Computed values

When Fe at an interstitial site in zinc-blende silicon carbide (q = +2, defect density 1×10²⁰ cm⁻³, without phonon-carrier scattering) is calculated with PBEsol (partly with r2SCAN force constants) + T-matrix and Boltzmann transport (remark: the same calculation in r2SCAN missed its lab check on dopants that give free carriers; the defect's scattering is probably a little low; may not be converged in the phonon mesh), the reduction of the lattice thermal conductivity at 300 K is 51 % and the added thermal resistivity at 300 K is 2.1 m K/kW. We ran HSE06 (partly with r2SCAN force constants) + T-matrix and Boltzmann transport on Cr on B's site in zinc-blende BP in F-43m (neutral, 3 unpaired electrons, 1e20 defects/cm³) (remark: the same calculation in r2SCAN missed its lab check; leaves out scattering by the defect's spin or reorientation; rough, as its electronic state depends on the k-points; rough, as an atom is too loosely held to be harmonic) and found that its reduction of the lattice thermal conductivity at 300 K is 84 % and its added thermal resistivity at 300 K is 9.7 m K/kW. We ran r2SCAN + T-matrix and Boltzmann transport on Ni on Al's site in α-Al2O3 in R-3c (charge +1, no free-carrier scattering, 1e20 defects/cm³, averaged over directions) (remark: this method missed its lab check on dopants that give free carriers; the defect's scattering is probably a little low) and found that its reduction of the lattice thermal conductivity at 300 K is 9.0 % and its added thermal resistivity at 300 K is 2.5 m K/kW. We ran HSE06 (partly with r2SCAN force constants) + T-matrix and Boltzmann transport on interstitial Mg in C in Fd-3m (neutral, 1e20 defects/cm³) (remark: the same calculation in r2SCAN missed its lab check; from a small supercell, whose images affect the defect strongly) and found that its reduction of the lattice thermal conductivity at 300 K is 78 % and its added thermal resistivity at 300 K is 1.3 m K/kW.